Calculated properties

Crystal	Symmetry	Case	Functional	Result	experiment
YSc2Al2N5	R3m	-2% biaxial strain in the (0001) plane	PBEsol	energy relative to the unstrained cell 13.93 meV/atom; mean in-plane stress, positive in tension -10.61 GPa	-
Pt2HfTe6	C2/m	-	PBE+D3(BJ)	lowest optical phonon at the zone centre (negative if imaginary) -43.16 cm⁻¹	-
TiGeC2	P6_3mc	-	PET-MAD-S 1.6 (machine-learned potential)	bulk modulus 161 GPa	-
V2TaMoS8	P-6m2	+0.75% biaxial strain in the (0001) plane	PBE+D3(BJ)	strain normal to the (0001) plane -0.297 %	-
Ga2TeSe	P-6m2	P = 2 GPa	PBE+D3(BJ)	volume 25.7 Å³ per atom	-
VTaC2	P6_3mc	-	PBEsol	calculated band gap 0.00 eV	-
ZnMg3O4	Imma	-	SevenNet-l3i5 (machine-learned potential)	energy relative to the P4/mmm order -1.121 meV/atom	-
SiO2	Imma	+1.6% isotropic strain within the (100) plane	revPBE+D3(BJ)	mean electron effective mass 0.60 electron masses	SiO2 (amorphous): electron mass 0.5 m_e (film, tunnelling effective mass, thermally grown thin oxide, Fowler-Nordheim tunnelling)